Simulation summary

| crystal | symmetry | system | functional | remark | result |
|---|---|---|---|---|---|
| RuPd | R-3m | 1 + 1 superlattice | LDA | - | density of states within about 0.4 eV of the Fermi level 1.388 states/eV per atom; Drude plasma energy (mean over directions) 7.300 eV; Drude plasma energy (in the basal plane) 7.283 eV; Drude plasma energy (along c) 7.332 eV; resistivity times mean free path, ρλ (mean over directions) 4.881 10⁻¹⁶ Ω m²; resistivity times mean free path, ρλ (in the basal plane) 5.065 10⁻¹⁶ Ω m² |
| Cd4TeSSe2 | P3m1 | 2 + 2 superlattice | PBE+D3(BJ) | - | volume 30 Å³ per atom |
| CoCu | P4/mmm | 1 + 1 superlattice | PBE | - | density 8.844 g/cm³; mean distance to the nearest neighbour 2.464 Å; lattice constant a 2.464 Å; lattice constant c 3.789 Å; mean distance from Cu to its 12 nearest neighbours 2.537 Å; mean distance from Co to its 12 nearest neighbours 2.537 Å |
| Li2BSb | Fm-3m | - | PBE | doubtful | density of states within about 0.4 eV of the Fermi level 0.230 states/eV per atom |
| MoCrAlC | P6_3mc | - | PET-OMat-S (machine-learned potential) | - | elastic constant C44 115.9 GPa; highest zone-centre vibration of the computed cell 611.4 cm⁻¹; Poisson's ratio (Hill average) 0.250; longitudinal speed of sound in a polycrystal 7.074 km/s; transverse speed of sound in a polycrystal 4.083 km/s; elastic Debye temperature 584.0 K |
| WS2 | - | sheet, two layers, parallel, S over S | PBE | - | electron affinity 3.8 eV |
| TiNbCuRuAl4 | Pmm2 | 1 + 1 superlattice | PBEsol | - | volume 15 Å³ per atom |
| NaLiTi4O6 | P-3m1 | 1 + 1 superlattice | revPBE | doubtful: it includes the strain energy of another functional's geometry | energy of formation -2.3 eV per atom |